Relaxed structures from a DFT study of a neutral In atom on Ge's site in clean Ge(001)-2×1

They can include metastable forms and reference structures, such as a clean host or a free molecule. Learned potentials proposed many of the starting structures, and made any amorphous part.

A slab (Ge111H16In), relaxed in r2SCAN+rVV10 with the first 32 atoms held:
128
Lattice="11.3144 0 0 0 11.3144 0 0 0 32.5" pbc="T T F"
H 3.415 0.586 6
H 9.072 0.586 6
H 5.071 2.242 6
H 10.728 2.242 6
H 0.586 3.415 6
H 6.244 3.415 6
H 2.242 5.071 6
H 7.899 5.071 6
H 3.415 6.244 6
H 9.072 6.244 6
H 5.071 7.899 6
H 10.728 7.899 6
H 0.586 9.072 6
H 6.244 9.072 6
H 2.242 10.728 6
H 7.899 10.728 6
Ge 4.243 1.414 7
Ge 9.9 1.414 7
Ge 1.414 4.243 7
Ge 7.072 4.243 7
Ge 4.243 7.072 7
Ge 9.9 7.072 7
Ge 1.414 9.9 7
Ge 7.072 9.9 7
Ge 0 0 8.414
Ge 5.657 0 8.414
Ge 2.829 2.829 8.414
Ge 8.486 2.829 8.414
Ge 0 5.657 8.414
Ge 5.657 5.657 8.414
Ge 2.829 8.486 8.414
Ge 8.486 8.486 8.414
Ge 1.414 1.415 9.818
Ge 7.071 1.414 9.824
Ge 4.243 4.243 9.824
Ge 9.899 4.244 9.818
Ge 1.415 7.071 9.824
Ge 7.071 7.072 9.818
Ge 4.242 9.901 9.817
Ge 9.901 9.9 9.824
Ge 2.827 -0.001 11.228
Ge 8.486 0 11.24
Ge 0 2.829 11.227
Ge 5.657 2.827 11.239
Ge 2.829 5.657 11.24
Ge 8.485 5.658 11.229
Ge 0.001 8.485 11.24
Ge 5.657 8.487 11.227
Ge 4.236 1.408 12.645
Ge 9.905 1.421 12.644
Ge 1.409 4.238 12.645
Ge 7.074 4.248 12.644
Ge 4.249 7.078 12.643
Ge 9.896 7.067 12.647
Ge 1.418 9.905 12.646
Ge 7.066 9.896 12.645
Ge 0.004 0.006 14.06
Ge 2.817 2.817 14.061
Ge 8.495 2.842 14.06
Ge 5.659 5.662 14.06
Ge 11.311 5.651 14.063
Ge 2.839 8.494 14.062
Ge 8.477 8.478 14.062
Ge 5.651 11.308 14.062
Ge 7.069 1.425 15.446
Ge 4.23 4.246 15.45
Ge 1.409 1.411 15.495
Ge 9.904 4.245 15.497
Ge 1.417 7.075 15.452
Ge 7.072 7.063 15.491
Ge 4.248 9.899 15.497
Ge 9.893 9.904 15.452
Ge 2.83 -0.001 16.919
Ge 8.478 0.011 16.858
Ge 5.656 2.842 16.853
Ge 11.312 2.824 16.927
Ge 2.817 5.653 16.871
Ge 8.492 5.66 16.927
Ge 5.66 8.472 16.919
Ge 11.313 8.489 16.855
Ge 4.265 1.448 18.288
Ge 9.863 1.401 18.31
Ge 7.049 4.227 18.303
Ge 1.418 4.264 18.32
Ge 4.226 7.035 18.307
Ge 9.932 7.099 18.308
Ge 1.389 9.877 18.297
Ge 7.098 9.915 18.288
Ge 5.672 0.013 19.687
Ge 8.424 2.791 19.741
Ge 2.886 2.885 19.723
Ge 5.655 5.642 19.744
Ge 2.771 8.418 19.712
Ge 8.554 8.554 19.724
Ge 11.289 11.296 19.713
Ge 11.304 5.666 19.756
Ge 1.398 1.462 21.013
Ge 7.097 7.137 21.036
Ge 4.194 9.902 20.99
Ge 9.783 4.289 21.097
Ge 7.039 1.369 21.207
Ge 4.291 4.235 21.243
Ge 1.414 7.027 21.241
Ge 9.948 9.917 21.252
Ge 11.292 2.879 22.404
Ge 5.633 8.539 22.392
Ge 2.758 11.291 22.391
Ge 8.387 5.734 22.551
Ge 8.508 0.022 22.694
Ge 5.636 2.74 22.696
Ge 2.885 5.652 22.711
Ge 0.024 8.45 22.718
Ge 4.056 1.357 23.95
Ge 9.969 1.544 24.014
Ge 1.47 4.087 24
Ge 4.345 7.197 23.995
Ge 1.63 9.772 24.023
Ge 7.141 9.751 23.999
Ge 9.776 7.105 24.062
In 7.269 3.929 24.338
Ge 0.815 0.639 24.762
Ge 4.971 10.553 24.788
Ge 10.654 4.929 24.868
Ge 6.489 6.354 24.934
Ge 2.431 2.361 25.608
Ge 3.341 8.847 25.644
Ge 8.107 8.133 25.664
Ge 9.278 3.118 25.886

A slab (Ge111H16In), relaxed in r2SCAN+rVV10 with the first 32 atoms held:
128
Lattice="11.3144 0 0 0 11.3144 0 0 0 32.5" pbc="T T F"
H 3.415 0.586 6
H 9.072 0.586 6
H 5.071 2.242 6
H 10.728 2.242 6
H 0.586 3.415 6
H 6.244 3.415 6
H 2.242 5.071 6
H 7.899 5.071 6
H 3.415 6.244 6
H 9.072 6.244 6
H 5.071 7.899 6
H 10.728 7.899 6
H 0.586 9.072 6
H 6.244 9.072 6
H 2.242 10.728 6
H 7.899 10.728 6
Ge 4.243 1.414 7
Ge 9.9 1.414 7
Ge 1.414 4.243 7
Ge 7.072 4.243 7
Ge 4.243 7.072 7
Ge 9.9 7.072 7
Ge 1.414 9.9 7
Ge 7.072 9.9 7
Ge 0 0 8.414
Ge 5.657 0 8.414
Ge 2.829 2.829 8.414
Ge 8.486 2.829 8.414
Ge 0 5.657 8.414
Ge 5.657 5.657 8.414
Ge 2.829 8.486 8.414
Ge 8.486 8.486 8.414
Ge 1.414 1.414 9.817
Ge 7.072 1.414 9.824
Ge 4.243 4.243 9.824
Ge 9.9 4.243 9.818
Ge 1.415 7.071 9.825
Ge 7.072 7.071 9.818
Ge 4.243 9.9 9.818
Ge 9.901 9.9 9.825
Ge 2.827 -0.001 11.227
Ge 8.487 0 11.24
Ge 0.001 2.83 11.227
Ge 5.656 2.827 11.239
Ge 2.829 5.658 11.24
Ge 8.486 5.657 11.229
Ge 0 8.485 11.24
Ge 5.658 8.487 11.227
Ge 4.237 1.408 12.644
Ge 9.907 1.42 12.644
Ge 1.41 4.238 12.646
Ge 7.075 4.246 12.644
Ge 4.25 7.078 12.645
Ge 9.896 7.066 12.647
Ge 1.419 9.905 12.646
Ge 7.068 9.896 12.645
Ge 0.006 0.006 14.061
Ge 2.819 2.819 14.06
Ge 8.495 2.838 14.06
Ge 5.664 5.664 14.06
Ge 11.31 5.65 14.063
Ge 2.839 8.495 14.061
Ge 8.478 8.478 14.061
Ge 5.651 11.307 14.059
Ge 7.074 1.414 15.446
Ge 4.239 4.243 15.447
Ge 1.412 1.413 15.496
Ge 9.9 4.245 15.496
Ge 1.419 7.073 15.453
Ge 7.074 7.068 15.494
Ge 4.248 9.9 15.496
Ge 9.898 9.9 15.453
Ge 5.666 2.839 16.847
Ge 2.832 0.001 16.92
Ge 11.309 2.827 16.923
Ge 2.827 5.653 16.865
Ge 8.494 5.665 16.929
Ge 0.003 8.487 16.86
Ge 5.657 8.476 16.921
Ge 8.48 11.312 16.86
Ge 9.866 1.393 18.306
Ge 4.273 1.45 18.284
Ge 7.05 4.228 18.301
Ge 1.42 4.272 18.305
Ge 4.225 7.038 18.309
Ge 9.936 7.101 18.316
Ge 1.398 9.873 18.301
Ge 7.101 9.903 18.301
Ge 5.684 0.023 19.69
Ge 8.444 2.805 19.729
Ge 2.874 2.883 19.702
Ge 5.645 5.635 19.741
Ge 2.78 8.424 19.724
Ge 8.535 8.521 19.747
Ge 11.283 11.281 19.71
Ge 0.022 5.685 19.754
Ge 1.419 1.43 20.995
Ge 4.234 9.886 21
Ge 9.852 4.266 21.076
Ge 7.114 7.058 21.079
Ge 7.048 1.405 21.199
Ge 4.244 4.258 21.224
Ge 1.416 7.057 21.27
Ge 9.934 9.905 21.251
Ge 0.076 2.9 22.387
Ge 5.681 8.528 22.406
Ge 2.777 11.267 22.376
Ge 8.497 5.678 22.563
Ge 8.494 0.039 22.672
Ge 5.583 2.748 22.651
Ge 2.873 5.662 22.747
Ge 11.291 8.454 22.756
Ge 4.023 1.387 23.936
Ge 10.021 1.509 23.98
Ge 1.377 4.178 24.038
Ge 4.277 7.285 24.02
Ge 1.579 9.835 24.013
Ge 7.14 9.786 24.017
Ge 9.843 6.987 24.13
In 6.956 4.118 24.353
Ge 0.855 0.727 24.799
Ge 4.948 10.591 24.793
Ge 9.432 3.688 24.977
Ge 6.433 6.563 24.976
Ge 2.456 2.455 25.6
Ge 11.117 5.345 25.644
Ge 3.278 8.931 25.646
Ge 8.167 8.186 25.672
